{"compound": "triclinic ordered BaAs1.25P1.75", "space_group": "P1", "method": "PET-MAD-S 1.6 (machine-learned potential)", "cell volume per atom [A^3/atom]": 26.9}
{"compound": "monoclinic K2ThCu2S4", "space_group": "C2/m", "method": "PBEsol", "cell volume per atom [A^3/atom]": 22.3}
{"compound": "tetragonal Ca2ZnAuN", "space_group": "P4/mmm", "method": "BLYP", "cell volume per atom [A^3/atom]": 20.3}
{"compound": "cubic VNiSb", "space_group": "F-43m", "system": "at 2.5 GPa", "method": "r2SCAN", "cell volume per atom [A^3/atom]": 16.5}
{"compound": "double perovskite LiLa2NbO6", "method": "r2SCAN+D3(BJ)", "cell volume per atom [A^3/atom]": 12.7}
{"compound": "triclinic Li2Ca2BrCl5", "space_group": "P1", "method": "PBEsol", "cell volume per atom [A^3/atom]": 23.4}
{"compound": "trigonal LaSn2", "space_group": "P-3m1", "method": "LDA", "cell volume per atom [A^3/atom]": 28.3}
{"compound": "tetragonal Mg5OTe4", "space_group": "I-4m2", "method": "PBEsol", "cell volume per atom [A^3/atom]": 26.8}